Computed values

At the HSE06 level, Ba4Zn2N2AsP (Pm) shows a ΔE_f of -0.82 eV/atom.
According to r2SCAN, In₂GaAl₂BAs₆ (#1) (P1 configuration, 55% heteroatomic pairs) has a ΔE_f of -0.31 eV/atom.
At the rev-vdW-DF2 level, WSnS₄ (#187) shows a ΔE_f of -0.49 eV/atom.
According to TM, Fe₂PtNi₃ (#123) (remark: doubtful: it includes the strain energy of another functional's geometry) has a ΔE_f of -0.04 eV/atom.
At the HSE06 level, ScTiRuIn (#99) shows a ΔE_f of -0.62 eV/atom.
According to r2SCAN, La6CuAgAl6Si4 (P-62m) has a ΔE_f of -0.58 eV/atom.
According to PET-OMat-S (machine-learned potential), Mo₂IrAg₂Pt₃ (#25) has a ΔE_f of 0.02 eV/atom.
At the PET-OMat-S (machine-learned potential) level, Cu₂CrSnSe₄ (#121) shows a ΔE_f of -0.25 eV/atom.
At the r2SCAN-L level, MgHg₃Se₃Te (#38) shows a ΔE_f of -0.43 eV/atom.
At the PET-OMat-S (machine-learned potential) level, CaIrP (#26) shows a ΔE_f of -0.94 eV/atom.
At the r2SCAN+SOC level, Sc₅Ag₄Si (#123) shows a ΔE_f of -0.35 eV/atom.
According to optB88-vdW, Hf₃Cr₂C₂N₃ (#160) (remark: doubtful: it includes the strain energy of another functional's geometry) has a ΔE_f of -1.07 eV/atom.
At the PBEsol level, Hf₃PdCoCuAl₃ (#174) shows a ΔE_f of -0.60 eV/atom.
At the PET-OMAD-S+D3(BJ) (machine-learned potential) level, C₄HN₅ (#14) shows a ΔE_f of 0.31 eV/atom.
According to PBEsol, Mo5Al2C3 (R-3m) has a ΔE_f of -0.15 eV/atom.
At the HSE06 level, LaAu₄In₂ (#139) shows a ΔE_f of -0.56 eV/atom.